bare, unpassivated (100) TiN, surface Ti atom (bonded to 5 N, and to C of the adsorbate; 0.1 Å above the adsorbate-free surface's top heavy atom; one of 2 alike) beside intact adsorbed C2H2, surface coverage 0.86 nm⁻² by PBEsol ΔSCF on r2SCAN+rVV10 geometries (remark: its lab check passed, but had no case like this) → Ti 2p3/2 CLS relative to the substrate component 0.15 eV
(001)-oriented anatase TiO2 after surface hydroxylation (4.7 × 10¹⁴ terminal OH groups/cm²), surface Ti atom (bonded to 5 O, and to Cl of the adsorbate; 1.6 Å below the adsorbate-free surface's top heavy atom) beside intact adsorbed MoO2Cl2, surface coverage 0.78 nm⁻² by r2SCAN ΔSCF on r2SCAN+rVV10 geometries (remark: its lab check passed, but had no case like this; the real surface's full reconstruction is left out; less sure for a transition metal in a compound) → Ti 2p3/2 CLS relative to the substrate component -0.06 eV, Ti 2p3/2 core-level shift excluding final-state screening, relative to the same line of the substrate -0.16 eV, final-state contribution to the Ti 2p3/2 core-level shift relative to the substrate peak 0.10 eV